Calculated properties

* ZrSn<sub>3</sub>Se<sub>3</sub>S<sub>5</sub> [P1, no. 1]: r2SCAN+D3(BJ) (remark: doubtful) harmonic mean of the directional hole effective masses 0.591 m_e